Computed values

gas-phase ion-pair formation e⁻ + PH(NMe2) → PH⁻ + NMe2⁺ + e⁻ by B2GP-PLYP-D3(BJ)//ωB97X-D3(BJ) (remark: not checked against measurements; a ground state's spin is unsure; the ion is taken intact, though it has a lower isomer) => 0 K thermochemical threshold energy 10.82 eV
the gas-phase dissociative ionization e⁻ + InMe(OMe)2 → In(OMe)2 + CH3⁺ + 2 e⁻ by CCSD(T)//ωB97X-D3(BJ) (remark: not checked against measurements) => 0 K thermochemical threshold energy 12.47 eV
gas-phase reaction e + C$_2$HF$_5$ → CHF$_2$CF$_2$ + F⁺ + 2e, parent molecule: pentafluoroethane by ωB97M-V//ωB97X-D3(BJ) => 0 K thermochemical threshold energy 22.83 eV
NiH⁻ formation by electron attachment to gas-phase NiHF with loss of a neutral fluorine atom by ωB97M-V//ωB97X-D3(BJ) (remark: not checked against measurements; a ground state's spin is unsure) => 0 K thermochemical threshold energy 3.93 eV
gas-phase DI channel e⁻ + RhOCl2 → 2e⁻ + RhCl2⁺ + O by B2GP-PLYP-D3(BJ)//ωB97X-D3(BJ) (remark: not checked against measurements; a ground state's spin is unsure) => 0 K thermochemical threshold energy 13.94 eV
GeF⁻ formation by electron attachment to gas-phase GeFBr with loss of a neutral bromine atom by B2GP-PLYP-D3(BJ)//ωB97X-D3(BJ) (remark: not checked against measurements) => 0 K thermochemical threshold energy 2.68 eV
ion-pair production in the gas phase (e + FNO → NF⁺ + O⁻ + e) by PBE0-D3(BJ)//ωB97X-D3(BJ) (remark: not checked against measurements) => 0 K thermochemical threshold energy 16.62 eV
gas-phase dissociative ionization e⁻ + Ru(EtCp)(CO) → Ru(EtCp)⁺ + CO + 2 e⁻ by B2GP-PLYP-D3(BJ)//ωB97X-D3(BJ) (remark: not checked against measurements) => 0 K thermochemical threshold energy 7.93 eV
gas-phase dissociative electron attachment e⁻ + RuCpCl(CO) → RuCp(CO) + Cl⁻ by B2GP-PLYP-D3(BJ)//ωB97X-D3(BJ) (remark: not checked against measurements) => 0 K thermochemical threshold energy 0.66 eV
gas-phase dissociative ionization e⁻ + GaMe(CF3) → GaMe⁺ + CF3 + 2 e⁻ by r²SCAN-D4//ωB97X-D3(BJ) (remark: not checked against measurements) => 0 K thermochemical threshold energy 9.18 eV
the gas-phase dissociative electron attachment e⁻ + SnCl3(NEt2) → SnCl3⁻ + NEt2 by ωB97M-V//ωB97X-D3(BJ) (remark: not checked against measurements) => 0 K thermochemical threshold energy -1.56 eV
the gas-phase dissociative electron attachment e⁻ + SbCl3(OH2) → SbCl2(OH2) + Cl⁻ by ωB97M-V//ωB97X-D3(BJ) (remark: not checked against measurements) => 0 K thermochemical threshold energy -0.17 eV